Computed values

Q: What does HSE06 give for Tl2Ag2HfTe4 in C2/m, monoclinic?
A: The calculated band gap is 0.7 eV.

Q: What does r2SCANh give for LaHfSbO6 in P312?
A: The calculated band gap is 5.1 eV.